{"formula": "SrHfCu4Al2", "sg": "P-6m2", "case": "Zn substituting for Cu (7-fold site), 1 in 16", "xc": "r²SCAN", "electronic DOS in a window of about ±0.4 eV centered on the Fermi energy [states/eV per atom]": 0.409}
{"formula": "AlCu2", "case": "thin (001)-oriented layer, ~11 Å thick, outermost Al replaced by Sn", "xc": "HISS", "electronic DOS in a window of about ±0.2 eV centered on the Fermi energy [states/eV per atom]": 0.245}